First-principles data

## Be1 S2 Zn1 (#156), -1.5% isotropic strain within the (0001) plane
GW (G0W0 from PBE) results
calculated band gap Eg: 4.22 eV